Computed values

Within r2SCAN meta-GGA, an O atom (bonded to 1 In, 1 Ga and 1 Zn; 3.33 Å from the defect) at an O vacancy holding one H (charge -1; as H on metal; the missing O was bonded to 1 In, 1 Ga and 1 Zn; nearest metals Zn at 2.2 Å, Ga at 2.2 Å, In at 2.5 Å, Ga at 2.8 Å and Zn at 3.1 Å) in amorphous In-Ga-Zn oxide (In:Ga:Zn = 1:4:1) (remark: such values missed their lab check; a learned potential made the glass; it may ionize in a larger cell; metals trap two of the electrons, and in HSE06 such forms are almost never as stable as charge +1) is found to have a ¹⁷O quadrupole coupling constant (C_Q) of 4.03 MHz and an electric field gradient asymmetry parameter of 0.45.

HfO2 (polar orthorhombic, No. 29) doped with Y and V on 3.12% and 3.12% of the cation sites respectively (unstressed, a single quasi-random Hf30YVO64 supercell, uniform P reversal in which polar and spacer layers trade places) was studied in DFT (PBEsol) (remark: not checked against measurements; another path to the same state is lower), where its energy barrier to polarisation reversal, ΔEb equals 70.2 meV per formula unit.

Within HSE06 on r2SCAN geometries, an O atom (bonded to 3 In; 3.57 Å from the defect) at an O vacancy (charge 0; the missing O was bonded to 4 In; nearest metals In at 1.5 Å, In at 1.9 Å, In at 2.4 Å, In at 2.6 Å and In at 3.7 Å) in amorphous In-Ga-Zn oxide (In:Ga:Zn = 10:1:1) (remark: such values missed their lab check; a learned potential made the glass; includes a lasting rearrangement of the glass) is found to have a ¹⁷O quadrupole coupling constant (C_Q) of 5.27 MHz.

Within PBEsol ΔSCF on HSE06 geometries, an N atom (bonded to 1 H at 1.01 Å and 3 Ga at 1.93 to 1.95 Å; bonded to the added H; 0.9 Å into the GaN from the interface at the N face (000-1) of GaN) at interstitial H (charge +1; 0.1 Å into the amorphous SiO2 from the interface at the N face (000-1) of GaN) in a stack of GaN capped with SiO2 on its polar surfaces (remark: atoms' shifts narrowly missed their lab check; one small model of the interface) is found to have a N 1s binding energy minus its average over interior sites of the GaN without the defect of 1.03 eV, an initial-state N 1s CLS vs. the mean line of the defect-free GaN interior of 0.44 eV and a contribution of final-state effects to the nitrogen 1s XPS peak shift from the mean position inside the GaN without the defect of 0.59 eV.

Within LAK ΔSCF on r2SCAN geometries, a Zn atom (neighbours O at 1.94, 1.96 and 1.97 Å; H at 1.63 Å; nearest metal Zn at 2.73 Å; 1.63 Å from the defect) at interstitial H (charge -1; as H on metal; nearest metals Zn at 1.6 Å, Zn at 1.6 Å, Zn at 2.6 Å, Zn at 2.7 Å and Zn at 2.9 Å) in a-InZnO (In:Zn = 1:5) (remark: not checked against measurements; a learned potential made the glass; the structure isn't a minimum in HSE06; usually not the lowest form at this charge; includes a lasting rearrangement of the glass; without the cell's charged background, about 0.2 eV higher per unit of positive charge) is found to have a zinc 2p core-level binding energy minus its mean value in the film without defects of -0.06 eV.

A Mo atom (in Cl3Mo; bonded to 3 Cl, and to 2 Si and 2 Ti of the surface) of reacted MoCl5 (split into Cl3Mo (on Si and Ti) and 2 × Cl (on Ti)) on clean C54-TiSi2(001) slab (adsorbed at a surface density of 0.64 × 10¹⁴ per cm²) was studied in r2SCAN ΔSCF on r2SCAN+rVV10 geometries (remark: its lab check passed, but had no case like this; the thin slab distorts; the surface is metastable, as it has a lower form; may be in another magnetic state; its calibration, in a metal, may not carry over; other products may be lower; about the mean of a spin-split line; less sure for a transition metal in a compound), where its EB(Mo 3d5/2) (EF = 0, calibrated to one experimental line) equals 227.57 eV.

the reaction Rh(hfac)(CO)2* → Rh(CO)2* + hfac* on Rh(211) precovered with 5.6 CO per nm² (1.78 nm² cell, hfac: hexafluoroacetylacetonate) was studied in RPBE//rev-vdW-DF2 (remark: the barrier may be too high, as the path starts above the reactants' lowest state; DFT didn't follow the whole path; the reactant is unbound in this method, so this means little), where its activation energy from the adsorbed reactant equals 1.19 eV.

Within transition-state theory on HSE06-D3(BJ)//r2SCAN+rVV10, the etch step *SnF + HF(g) → *SnF-F + H (on 1 O) (HF splitting its H-F bond; once the site has reacted with 1 HF) on SnO2(110) (rutile, P4_2/mnm, clean surface) (simulation box with 1.29 nm² in-plane area) (remark: not checked against measurements; a barrierless path may exist; a higher saddle may lie on the way; sensitive to the slab's thickness) is found to have a log base 10 of the number of barrier crossings per second per open site from the gas at 250 °C and 1 Torr of 3.8, a log base 10 of the number of barrier crossings per second per open site from the gas at 600 °C and 1 Torr of 3.2, a log10 k (k in s⁻¹, reaction from the adsorbed state, 25 °C) of -1.9, a log10 k (k in s⁻¹, reaction from the adsorbed state, 250 °C) of 4.5 and a log10 k (k in s⁻¹, reaction from the adsorbed state, 600 °C) of 7.8.

Within one-shot HSE06 on r2SCAN+rVV10 orbitals and geometries, an unsupported 6-cation-layer Hf0.5Zr0.5O2 (101) slab cleaved from the tetragonal P42/nmc phase (indexed on a 3.6 × 3.6 × 5.2 Å cell, Hf and Zr in alternate planes, with 2 H2O taken up on each face, doped with 2 N for O and 1 O vacancy per 45 Å² cell, dopants in the middle layers) (remark: not checked against measurements) is found to have a ΔE_sol (reactant NH3, product H2O) of 2.455 eV per N.

The vacancy–Li complex (v_N–Li_Ga) in GaN (charge 0, spin 1/2, about Cs symmetry, nucleus: Ga with 4 N at 1.93 to 1.99 Å, 5.27 Å from the atom with the most spin, mean of 2 alike) was studied in HSE06 hybrid DFT (remark: this charge is never the stable one), where its CQ(⁶⁹Ga) equals 15.0 MHz, its asymmetry parameter η equals 0.36, its spin density integrated over the atom's Voronoi cell equals 0.004 electrons, its s-orbital spin population in the atom's PAW sphere equals 0.001 electrons, its Np↑ − Np↓ in the atom's PAW sphere equals 0.002 electrons and its integrated d spin density inside the atomic PAW sphere equals 0.001 electrons.

Within HSE06 hybrid DFT, interstitial H near the SiO2/Si0.5Ge0.5(001) interface, with the Si0.5Ge0.5 strained to Si (amorphous SiO2 layer, 0.6 Å away from interface 1, bonded to 1 silicon atom(s) when the charge is +1 and 1 when it is -1) (remark: one site in one model; includes a wider rearrangement of the stack; its rebonding leaves an atom further out short of a bond; this method missed its lab check) is found to have an effective correlation energy U_eff at charge state 0 of 0.24 eV.

Within r2SCAN meta-GGA, Al on Mg's site next to B on Mg's site in MgO (Fm-3m) (charge +2, atom: O with 1 B at 1.41 Å and 4 Mg at 2.17 to 2.25 Å, 1.4 Å from the defect) is found to have an O Bader charge q (ground state) of -1.66 e and a Δq_Bader(O) relative to the pristine bulk of 0.01 e.

Within transition-state theory with Eckart tunneling on r2SCAN-D4//ωB97X-D3(BJ), the protonolysis reaction WCl6 + CH3C(O)OH → W(CH3C(O)O)Cl5 + HCl in the gas phase (remark: the same calculation in ωB97M-V missed its lab check on rates; part of the path wasn't followed, so the barrier may be higher) is found to have a log10 of the high-pressure-limit rate constant (cm³ molecule⁻¹ s⁻¹) at 100 °C of -26.0, a log10 of the high-pressure-limit rate constant (cm³ molecule⁻¹ s⁻¹) at 200 °C of -23.6, a log10 of the high-pressure-limit rate constant (cm³ molecule⁻¹ s⁻¹) at 300 °C of -22.0 and a log10 of the high-pressure-limit rate constant (cm³ molecule⁻¹ s⁻¹) at 400 °C of -20.8.

An O vacancy holding one H (charge 0; as H on metal; the missing O was bonded to 2 Ga and 1 Zn; nearest metals Ga at 1.8 Å, Ga at 2.0 Å, Zn at 2.4 Å, Ga at 3.6 Å and Ga at 3.6 Å) in a-GaZnO (Ga:Zn = 2:1) was studied in HSE06 on r2SCAN geometries (remark: not checked against measurements; a learned potential made the glass; it may ionize in a larger cell; this form is never the stable one in HSE06), where its root-mean-square width of the entire electron spin resonance spectrum arising from indium, gallium and hydrogen hyperfine interactions equals 169.3 mT, its standard deviation of the full EPR spectrum due to In, Ga and H hyperfine splittings excluding the largest-contributing nucleus equals 28.1 mT and its spin participation ratio (as a fraction of a cell of about 170 atoms) equals 0.022.

diffusion of the interstitial Cl in bulk WC-type TaN was studied in RPBE (remark: not checked against measurements; the defect's lowest form includes an antisite, and might come apart; some host atoms leave their sites in the lowest form), where its barrier to migration equals 3.66 eV.

Within HISS, an N dangling bond plus added F (two Si back-bonds) near the Si3N4/GaN polar-face interfaces (depth 5.4 Å in a-Si3N4 from interface 1 with the Ga face (0001) of GaN) (remark: one site in one model; shallow levels aren't counted; a lower structure may be missing; the passivant doesn't stay bonded at the defect; the defect moves or rebonds away from this site; a nearby site is lower; a lower state of another sort isn't counted) is found to have an equilibrium trap charge state with the Fermi level at Ev of GaN of 0.00 e and a stable charge state for the Fermi level at the GaN conduction band minimum of -2 e.

Sn at the La position (Sn_La) in hexagonal La2O3 (P-3m1, no. 164) (total magnetic moment 0 μB for q = +1 and 1 μB for q = 0, metastable configuration at q = 0) was studied in r2SCAN meta-GGA (remark: one charge is never the lowest (negative U); this method missed its lab check), where its (+/0) donor level above the valence band equals 2.73 eV and its (+/0) donor level below the conduction band equals 1.49 eV.

Within harmonic transition-state theory on RPBE//rev-vdW-DF2, the reaction cyclo[C(CH2CH3)(SiCl2)CHCHCHCH]* → (EtCp)* + SiCl2* on Co/Si-terminated CoSi2(110) is found to have a log10 kf(200 °C) in s⁻¹ of 8.2, a log10 kf(300 °C) in s⁻¹ of 9.2, a log10 kf(400 °C) in s⁻¹ of 9.9 and a log10 of the reverse rate constant in s⁻¹ at 300 °C, per site at unit coverages of 4.9.

H transfer to the surface (SiH2I2* → SiHI2* + H*) on the Si-terminated TaSi2(10-12) slab with a preadsorbed Cl layer of 9.2 atoms nm⁻² (slab area 1.53 × 10⁻¹⁴ cm² per cell) was studied in RPBE//rev-vdW-DF2 (remark: the surface itself rearranges; the layer rearranges into a lower form than its reference; it may split as it lands; the layer has a lower arrangement that the search missed; counts from the reactant's rearranged layer; the top may be too high, as its layer is in a higher form than the reactant's; may include a further rebuilding of the surface; the layer is metastable; the reactant is unbound in this method, so this means little), where its activation energy from the adsorbed reactant equals 3.06 eV.

Within optB88-vdW//rev-vdW-DF2, the reaction ZrI4* + AlCl2* → AlCl2I* + ZrI3* on D0₂₃-structured ZrAl3(110) with Al termination (remark: this method puts whole depositions too far uphill) is found to have a reaction energy for separately adsorbed reactants and products of 0.19 eV.

A surface Hf atom (bonded to 4 O, and to O of the adsorbate; 0.9 Å below the adsorbate-free surface's top heavy atom) beside intact adsorbed iPrOH on bare monoclinic-phase HfO2 (001) substrate (adsorbed at a surface density of 0.95 × 10¹⁴ per cm²) was studied in r2SCAN+rVV10 (remark: the surface is metastable, as it has a lower form; at best metastable, as a reacted form is lower; a bond of the surface opens), where its smallest bonded Hf–O distance equals 1.91 Å, its longest Hf–O bond equals 2.12 Å and its interatomic distance of the Hf-O bond (substrate to adsorbate) equals 2.17 Å.

Within DFT (PBEsol), rutile-phase TiO2 in which, per 16 formula units, V occupies 4 of the Ti sites and 1 Ti site is left empty (lowest-energy arrangement identified, unstressed, C2, a ≤ b in the ideal rutile setting, single-domain constant-strain response at 0 K) (remark: the same calculation in r2SCAN+rVV10 missed its lab check; a very soft mode makes the permittivity uncertain along one axis; functionals disagree on how polar it is; the cell is polar, so this may be a frozen ferroelectric's response; undoped rutile TiO2 comes out much too soft) is found to have a static relative permittivity εr (lowest principal value) of 171, a second-largest principal static dielectric constant of 204 and a highest principal value of the static permittivity tensor of 418.

Gd at the Ga position (Gd_Ga) in GaAlSb2 (P-4m2, no. 115) (ordered alloy) was studied in r2SCAN+rVV10, where its Bader charge of the Gd atom in charge state 0 equals 1.56 e.

a perovskite-type CaTiO3/CaHfO3 superlattice with (001) interfaces (1/1 periodicity in cation planes, mechanically free, P21 space group, pseudocubic axes chosen so that a ≤ b) was studied in DFT (PBEsol) (remark: not checked against measurements), where its average Ti polar off-centering along a equals 0.096 Å, its mean Ti polar displacement ⟨ub⟩ equals 0.000 Å and its avg. Ti polar shift ∥ c equals 0.000 Å.

Within RPBE, N diffusion along the coincidence interface of Cu(111) with N-terminated wurtzite AlN(000-1) (coincidence-site match of 13:9 surface cells, θ = 13.9°, AlN strain -2.2%, -2.2%) (remark: the same calculation in r2SCAN missed its lab check; an idealized interface; the cell's two interfaces act on each other across the thin layer) is found to have a substitutional nitrogen energy relative to the most stable nitrogen state there of 0.00 eV and a ΔE(N_i) relative to the most stable N state there of 0.01 eV.

Within HSE06 on r2SCAN geometries, O on As's site at the B core of the 30° Shockley partial in BAs (F-43m) (Burgers vector 1/6⟨112⟩, line along ⟨110⟩, glide plane (111), core structure: glide set, with its core atoms paired along the line, one defect per 13.5 Å of line) (remark: the same calculation in r2SCAN missed its lab check in Si; an electronic state is unsure) is found to have a segregation energy to the dislocation for charge state 0, sign chosen so that positive means attraction of 1.66 eV, a segregation energy to the dislocation for charge state +1, sign chosen so that positive means attraction of 1.86 eV and a segregation energy to the dislocation for charge state -1, sign chosen so that positive means attraction of 1.70 eV.

Within r2SCAN+rVV10, the band of the O-H stretch of hydrogen-bonded OH bonded to Hf and Si (one mode per cell) at the reacting site after the step O-H* + (O)2Hf(NEtMe)2* → (O)3Hf(NEtMe)* + HNEtMe (earlier: Hf(NEtMe)4 binds at O-H and loses NEtMe as HNEtMe, then the grafted group loses NEtMe as HNEtMe to another O-H) on amorphous SiO2 surface model (OH coverage = 4.1 nm⁻²) (computational cell 1.5 nm² in area) (remark: such values missed their lab check in r2SCAN+rVV10; one small patch, and a learned potential made the glass; the product may have lower forms; rough for a hydrogen-bonded group) is found to have a Morse estimate of the anharmonic vibrational wave number of 3360 1/cm.

ZrN(100) + 2.4 F/nm² (adsorbed on the bare surface) (periodic surface cell, 0.84 nm² in area) was studied in r2SCAN+rVV10 (remark: from a provisional projection), where its mean F-Zr ICOHP for added fluorine bonded to 1 Zr equals -6.38 eV and its mean fluorine–zirconium bond order (ICOBI) for added fluorine bound to 1 Zr equals 0.78.

the aqueous-phase reaction between H2O2 and SnF3(OSi(OH)3) producing SnF3(OOH) and Si(OH)4 (un-ionized molecules at 1 M in pure water, without explicit solvation) was studied in r2SCAN-D4/SMD//B3LYP-D4 (remark: checked against only a few measurements), where its Gibbs free energy of reaction at 25 °C equals 12.1 kJ mol⁻¹.

Within HSE06 ΔSCF on r2SCAN geometries, the Cu–B complex (Cu_Ga–B_Ga) in GaAs (charge -2, atom: Cu with 4 As at 2.36 to 2.38 Å, part of the defect) (remark: such values missed their lab check, which had only other elements; one k-point can split like atoms by about 0.3 eV) is found to have a Cu 2p core-level binding energy shift relative to substitutional Cu on the Ga site in charge state -2 of -0.01 eV.

Within rev-vdW-DF2, the band of the N-H stretch of weakly hydrogen-bonded NH bonded to three Al (the higher in wavenumber of 2 such; one mode per cell) at the reacting site after the step O-H* + MoO2Cl2 → O-MoO2Cl* + HCl on AlN(10-10) with 1 ML OH atop surface Al and 1 ML H atop surface N (one per site) (computational cell 0.9 nm² in area) (remark: the product may have lower forms) is found to have a band position (harmonic approximation) of 3282 1/cm.

A Zn atom (bonded to 4 O; 3.25 Å from the defect) at an O vacancy (charge 0; the missing O was bonded to 4 Zn; nearest metals Zn at 1.5 Å, Zn at 1.8 Å, Zn at 1.9 Å, Zn at 2.5 Å and Zn at 3.3 Å) in a-GaZnO (Ga:Zn = 1:5) was studied in LAK on r2SCAN geometries (remark: such values missed their lab check; a learned potential made the glass), where its QCC C_Q for Zn-67 equals 29.0 MHz.